Calculated properties

Compound, Space group, System, Theory, Remark, Result
SnGe13C2, Cm, "Al atom occupying a Ge lattice site (site 1 of 13), 1 in every 39 substituted", PBEsol, -, density of electronic states g(E) within roughly 0.4 eV on either side of the Fermi level 0.140 states/eV per atom
Pt6Ge3Si, C2/m, "neutral Pt-on-Ge antisite (8-fold site), cell size N_atoms = 30", optB88-vdW, -, density of electronic states g(E) within roughly 0.4 eV on either side of the Fermi level 0.350 states/eV per atom
SrCaNb2O6, I-42m, -, SG4, -, density of electronic states g(E) within roughly 0.4 eV on either side of the Fermi level 0.287 states/eV per atom
CrFeCo4Al2, R-3m, "Cd substituting for Al, 12.5% Cd", PBEsol, doubtful, density of electronic states g(E) within roughly 0.4 eV on either side of the Fermi level 0.742 states/eV per atom; degree of spin polarisation around E_F 57.28 %; net spin magnetisation per cell 31.04 μB; maximum site-projected spin moment 2.716 μB
Sc4IrZn3, P4/mmm, "Ta substituting for Sc, 1 in 16", HSE06, -, density of electronic states g(E) within roughly 0.4 eV on either side of the Fermi level 0.435 states/eV per atom
YSc2Rh3, P4/mmm, "Ir atom occupying a Rh lattice site (13-fold site), 1 in every 12 substituted", r2SCAN, -, density of electronic states g(E) within roughly 0.4 eV on either side of the Fermi level 0.404 states/eV per atom
IrB, P6_3/mmc, "O atom occupying a B lattice site, 1 in every 16 substituted", r2SCAN, -, density of electronic states g(E) within roughly 0.4 eV on either side of the Fermi level 0.239 states/eV per atom
MnFe6Pt2Ni, P4mm, -, PBEsol, doubtful, density of electronic states g(E) within roughly 0.4 eV on either side of the Fermi level 1.033 states/eV per atom; degree of spin polarisation around E_F -22.16 %; Voigt–Reuss–Hill shear modulus 92.37 GPa; Young's modulus E in the Hill approximation 242.0 GPa; elastic stiffness c11 378.5 GPa; elastic stiffness c12 98.61 GPa
Y2CoAg, P4/mmm, "Al atom occupying a Co lattice site, 1 in every 8 substituted", HSE06, -, density of electronic states g(E) within roughly 0.4 eV on either side of the Fermi level 0.531 states/eV per atom; degree of spin polarisation around E_F 4.03 %; maximum site-projected spin moment 1.857 μB
4H-Ag, P6_3/mmc, "Si on a lattice site (site 1 of 2), 1 in every 36 substituted", r2SCAN+SOC, -, density of electronic states g(E) within roughly 0.4 eV on either side of the Fermi level 0.263 states/eV per atom
BaCa2Mg, P4/mmm, "Cu atom occupying a Mg lattice site, 1 in every 8 substituted", PBEsol, -, density of electronic states g(E) within roughly 0.4 eV on either side of the Fermi level 1.249 states/eV per atom
Ba2ZnSi3, Fmmm, "neutral vacant Ba site (next to 8 Si and 4 Zn), cell size N_atoms = 24", PBEsol, -, density of electronic states g(E) within roughly 0.4 eV on either side of the Fermi level 0.351 states/eV per atom
Ca6AuZn5, C2/m, "In atom occupying a Zn lattice site (next to 8 Ca), 1 in every 15 substituted", PBEsol, -, density of electronic states g(E) within roughly 0.4 eV on either side of the Fermi level 0.632 states/eV per atom
Sc4SSe5, C2/m, "neutral S-on-Se antisite (site 1 of 3), cell size N_atoms = 30", MS0, -, density of electronic states g(E) within roughly 0.4 eV on either side of the Fermi level 0.079 states/eV per atom
ScZr9In2, P4/mmm, -, LDA, -, density of electronic states g(E) within roughly 0.4 eV on either side of the Fermi level 1.182 states/eV per atom
Sc3Ru2In3, P31m, "neutral vacant Sc site, cell size N_atoms = 24", r2SCAN+SOC, -, density of electronic states g(E) within roughly 0.4 eV on either side of the Fermi level 0.687 states/eV per atom